Simulation summary

triclinic S7 Se1 (space group No. 1) / LDA (remark: doubtful: it includes the strain energy of another functional's geometry) / mixing enthalpy (reference states: Se and S, both in space group C2221): 11.15 meV per atom
triclinic S1 Se3 (space group No. 1) / HSE03 (remark: doubtful: it includes the strain energy of another functional's geometry) / mixing enthalpy (reference states: Se and S, both in space group C2221): 18.27 meV per atom